DFT results

Ga₂Pd₈Si (#12)
functional: DFT (r2SCAN)
DOS at EF: 0.32 per eV per atom

Ni₄ScLu (#216)
functional: DFT (r2SCAN)
DOS at EF: 0.59 per eV per atom

Ba4AlBi8 (Pmm2)
functional: r²SCAN+rVV10
DOS at EF: 0.45 per eV per atom

Ca2MgIr4Ga3 (P-4m2)
functional: DFT (r2SCAN)
DOS at EF: 0.31 per eV per atom

AgY₅Te₄ (#87)
functional: r²SCAN+rVV10
DOS at EF: 0.33 per eV per atom

Ag₉Ca₂Ba (#166)
functional: DFT (r2SCAN)
DOS at EF: 0.35 per eV per atom

In₃YLa (#63)
functional: DFT (r2SCAN)
DOS at EF: 0.56 per eV per atom

Ba₄PI₂Br (#10)
functional: r²SCAN+rVV10
DOS at EF: 0.42 per eV per atom

Rh₂CoCr (#47)
functional: DFT (r2SCAN)
DOS at EF: 0.80 per eV per atom

Rh₂CaBaSi₂ (#99)
functional: r²SCAN+rVV10
DOS at EF: 0.45 per eV per atom

InCu₂LaSi (#129)
functional: DFT (r2SCAN)
DOS at EF: 0.38 per eV per atom

SnRuCo₂Sc₄ (#166)
functional: DFT (r2SCAN)
DOS at EF: 0.26 per eV per atom